Calculated properties

trigonal AgO₆SbTe(0001) surface (No. 163), top layer half a plane of Ag, then 3 O, from the bulk band edges; HSE06; electron affinity: 4.83 eV
orthorhombic AgS₄YZr(001) surface (No. 74), top layer Ag, then 2 S, from the bulk band edges; HSE06; electron affinity: 4.35 eV